{"formula": "w-AlN", "case": "zirconium at the aluminum position paired with interstitial nitrogen, charge -1, spin 1/2, about C1 symmetry", "xc": "r2SCAN on HSE06 geometries", "remark": "this charge is never the stable one", "total spin population on the Al atoms [electrons]": 0.07, "total spin population on the N atoms [electrons]": 0.94, "total spin population on the Zr atoms [electrons]": -0.01}
{"formula": "Si2N2O", "sg": "Cmc21", "case": "Al on Si's site next to Al on Si's site, charge -1, spin 1/2, about C1 symmetry", "xc": "DD-PBE0 on HSE06 geometries", "total spin population on the Al atoms [electrons]": 0.00, "total spin population on the N atoms [electrons]": 0.94, "total spin population on the O atoms [electrons]": 0.05, "total spin population on the Si atoms [electrons]": 0.01}
{"formula": "α-Al2O3", "sg": "R-3c", "case": "hafnium at the aluminum position paired with lanthanum at the aluminum position, charge 0, spin 1/2, about C3 symmetry", "xc": "DD-PBE0 on HSE06 geometries", "total spin population on the Al atoms [electrons]": 0.02, "total spin population on the Hf atoms [electrons]": 0.55, "total spin population on the La atoms [electrons]": 0.13, "total spin population on the O atoms [electrons]": 0.30}
{"formula": "rutile SnO2", "sg": "P4_2/mnm", "case": "aluminum at the tin position paired with zinc at the tin position, charge -2, spin 1/2, about Cs symmetry", "xc": "r2SCAN on HSE06 geometries", "total spin population on the Al atoms [electrons]": -0.01, "total spin population on the O atoms [electrons]": 1.02, "total spin population on the Sn atoms [electrons]": -0.01, "total spin population on the Zn atoms [electrons]": 0.00}